DFT results

When CaMn2As2 (P-3m1) (+3% biaxial strain in the (0001) plane) is calculated with TM (remark: not the ground state), the magnetic moment is 1.15 μB/atom.
When Ba2SrPbTe2S2 (P2/m) is calculated with PET-MAD-S 1.6 (machine-learned potential), the shear modulus (Hill average) is 23.53 GPa, the Young's modulus (Hill average) is 58.67 GPa, the highest zone-centre vibration of the computed cell is 179.2 cm⁻¹, the Poisson's ratio (Hill average) is 0.246, the longitudinal speed of sound in a polycrystal is 3.647 km/s and the transverse speed of sound in a polycrystal is 2.116 km/s.
When Ga2AlP2As (I-4m2) is calculated with PBEsol, the static dielectric constant is 12.8.
When SO2 (Ima2) is calculated with HSE06, the theoretical band gap is 4.74 eV.